DFT results

Compound  Space group  System  Theory  Remark  Result
Co3ZnGa2  No. 123  -  DFT-LDA  -  electronic density of states near the Fermi level (within about 0.4 eV) 0.598 states/eV per atom
CdGaAsS  No. 160  (11-20) surface, t_film = 8.1 Å  MS-B86bl  -  valence band maximum below the vacuum level 5.46 eV
BaCaZnSb2  No. 36  neutral antisite Zn on the Ca sublattice, 30-atom supercell, referenced to the pure elements  HSE  doubtful: it includes the strain energy of another functional's geometry  defect formation enthalpy ΔH_f 2.52 eV
RbScIn2Cl6  R3  neutral Rb vacancy, 40-atom cell  r²SCAN  -  net spin magnetization integrated over the cell 0.998 Bohr magnetons; maximum site-projected spin moment 0.404 Bohr magnetons